* Pb3SnF10 [Pmmm]: LDA electron effective mass m* 1.42 mₑ
* Ge1 O4 Si1 [F4̄3m, #216]: MS2 electron effective mass m* 0.46 mₑ